DFT results

Q: What does DFT (LDA) give for Be-doped polar orthorhombic ZrO<sub>2</sub> (Pca2₁) with Be on 3.12% of cation sites and charge-compensating vacancies on 1.56% of O sites ((001) layer, +2% biaxial strain, one quasi-random Zr<sub>31</sub>BeO<sub>63</sub> structure, lowest polarization-inversion path found with no constraint on the path, 32 formula units) (remark: not checked against measurements; the path passes a structure below both polar states; the saddle is unconfirmed)?
A: The transition-state energy for polarization switching, relative to the initial polar state is 9.8 meV per formula unit.

Task: estimate the DFT (LDA) result for t-phase HfO<sub>2</sub> (P42/nmc) with 6.25% Mg (cation-site basis) and 3.12% compensating O vacancies (O-site basis) (Hf<sub>30</sub>Mg<sub>2</sub>O<sub>62</sub> SQS supercell, one configuration, matched to the polar phase's (111) plane at -2% biaxial strain, own lowest-energy orientation) (remark: the same calculation in r2SCAN+rVV10 missed its lab check; the tetragonal cell is distorted, and is tetragonal only on average).
Answer: ΔE relative to the polar Pca2_1 film -0.8 meV per formula unit